Simulation summary

G0W0@ωB97X-D3(BJ)//ωB97X-D3(BJ) gives gaseous Ti(NMe2)2 (name: bis(dimethylamido)titanium) (remark: not checked against measurements) a binding energy of occupied level 7 (counted from the highest, with levels of like energy grouped) of 12.9 eV, a binding energy of occupied level 8 (counted from the highest, with levels of like energy grouped) of 13.6 eV, a binding energy of occupied level 9 (counted from the highest, with levels of like energy grouped) of 14.8 eV, a binding energy of occupied level 10 (counted from the highest, with levels of like energy grouped) of 15.2 eV, a binding energy of occupied level 11 (counted from the highest, with levels of like energy grouped) of 15.3 eV and a binding energy of occupied level 12 (counted from the highest, with levels of like energy grouped) of 15.7 eV.